Task: estimate the r²SCAN result for a Sb atom occupying an As lattice site in GaAs (uncharged).
Answer: off-center displacement of Sb 0.00 Å

Q: What does r²SCAN give for a Sb atom occupying an Al lattice site in AlN (q = +2)?
A: The off-center displacement of Sb is 0.03 Å.